Calculated properties

When Heusler HfCo₂Ga is calculated with HISS, the computed Eg is 0.00 eV.